According to r²SCAN, Ru₆ZnSi₅ (Immm, no. 71) has a L* of 67, an a* (CIELAB colour) of -3, a b* of -6 and a C* of 7.
At the r²SCAN level, Li₄Pt₂AlGe (P4̄m2, no. 115) shows a L* of 90, an a* (CIELAB colour) of 0.00, a b* of 17 and a C* of 17.
According to r²SCAN, WMnRh₆ (P4/mmm, no. 123) has a L* of 87, an a* (CIELAB colour) of 0.00, a b* of 1 and a C* of 1.
At the r²SCAN+rVV10 level, WMo3Te4S4 (P-6m2) shows a L* of 71, an a* (CIELAB colour) of 2, a b* of 0.00 and a C* of 2.
At the r²SCAN level, FrPtTl (C2/m, no. 12) shows a L* of 71, an a* (CIELAB colour) of 1, a b* of 0.00 and a C* of 1.
According to r²SCAN+rVV10, Y₈SnGe₃Te₄ (R3̄m, no. 166) has a L* of 67, an a* (CIELAB colour) of 1, a b* of 3 and a C* of 3.
According to r²SCAN, BaSr₄Zn (P4/mmm, no. 123) has a L* of 83, an a* (CIELAB colour) of -3, a b* of 17 and a C* of 17.
At the r²SCAN level, Ag₇Al₃ (C2/m, no. 12) shows a L* of 85, an a* (CIELAB colour) of 2, a b* of 0.00 and a C* of 2.
According to r²SCAN, Ca₄LaS₅ (I4/mmm, no. 139) has a L* of 38, an a* (CIELAB colour) of 0.00, a b* of -8 and a C* of 8.
At the r²SCAN level, LiPrSn2 (Cmcm) shows a L* of 77, an a* (CIELAB colour) of 2, a b* of 2 and a C* of 3.
According to r²SCAN, LaScMgGa (F4̄3m, no. 216) has a L* of 80, an a* (CIELAB colour) of 1, a b* of 2 and a C* of 2.
At the r²SCAN level, SrIr₂Si₂ (P4/nmm, no. 129) shows a L* of 76, an a* (CIELAB colour) of 6, a b* of 4 and a C* of 7.
According to r²SCAN, La2Rh4GeSi3 (P-4m2) has a L* of 72, an a* (CIELAB colour) of 7, a b* of 2 and a C* of 7.
According to r²SCAN, Tc₃Pd (P6₃/mmc, no. 194) has a L* of 86, an a* (CIELAB colour) of 0.00, a b* of -1 and a C* of 1.
At the r²SCAN level, Ti2TaB6 (P6/mmm) shows a L* of 77, an a* (CIELAB colour) of -1, a b* of 2 and a C* of 3.
At the r²SCAN level, Ca₂CuAl₇ (P4̄m2, no. 115) shows a L* of 82, an a* (CIELAB colour) of 1, a b* of -4 and a C* of 4.